Computed values

At the r2SCAN+rVV10 level, SrBaS₂ (space group R3̄m) (T/K = 300) shows a median mean free path Λ of thermal energy carriers of 43 nm, a median group velocity v_g of the heat carriers of 2.2 km s⁻¹ and a median relaxation time τ of the heat carriers of 19 ps.

According to r2SCAN, Ca2TiSnSi2O10 (space group P-1) (at 300 K) has a median mean free path Λ of thermal energy carriers of 6.8 nm, a median group velocity v_g of the heat carriers of 3.3 km s⁻¹ and a median relaxation time τ of the heat carriers of 2.0 ps.

According to r2SCAN, AlScSr₂S₅ (space group Cmc2₁) (T/K = 300) has a median mean free path Λ of thermal energy carriers of 20 nm, a median group velocity v_g of the heat carriers of 2.4 km s⁻¹ and a median relaxation time τ of the heat carriers of 8.1 ps.

At the r2SCAN+rVV10 level, CCPS (space group P2₁/c) (T/K = 600) shows a median mean free path Λ of thermal energy carriers of 26 nm, a median group velocity v_g of the heat carriers of 2.9 km s⁻¹ and a median relaxation time τ of the heat carriers of 8.7 ps.

According to r2SCAN, europium stannate pyrochlore (T/K = 300) has a median mean free path Λ of thermal energy carriers of 170 nm, a median group velocity v_g of the heat carriers of 3.4 km s⁻¹ and a median relaxation time τ of the heat carriers of 28 ps.

At the r2SCAN+U level, Fe3BO6 (space group Pnma) (at 600 K) shows a median mean free path Λ of thermal energy carriers of 18 nm, a median group velocity v_g of the heat carriers of 4.0 km s⁻¹ and a median relaxation time τ of the heat carriers of 4.0 ps.

At the r2SCAN level, VZn₂BiO₆ (space group P1̄) (T/K = 300) shows a median mean free path Λ of thermal energy carriers of 16 nm, a median group velocity v_g of the heat carriers of 2.1 km s⁻¹ and a median relaxation time τ of the heat carriers of 7.2 ps.

At the r2SCAN level, chromium gallium carbide (space group P6₃/mmc) (T/K = 300) shows a median mean free path Λ of thermal energy carriers of 23 nm, a median group velocity v_g of the heat carriers of 3.0 km s⁻¹ and a median relaxation time τ of the heat carriers of 7.4 ps.